Computed values

1. C-type yttrium oxide, H substituting for O: DD-RSH-CAM (remark: the carriers may be the host's own; the host's gap may be too wide; this method missed its lab check) transition level ε(−1/+1) measured from the VBM 5.97 eV, transition level ε(−1/+1) measured down from the CBM 1.11 eV
2. amorphous phase of Al2O3, reaction Al-O + NH3 → Al-NH2 + H-O of one molecule with one Al-O bond, at one 1.75 Å bond picked for a low product, with the attacked Al bonded to 4 O, and the leaving O to 2 Al at an angle of 141° to the bond: PBE0-D3(BJ) on r²SCAN+rVV10 geometries (remark: a learned potential made the glass; the molecule splits at another bond first; the attacked bond doesn't fully break) calculated Eg(Γ) of the product cell 6.29 eV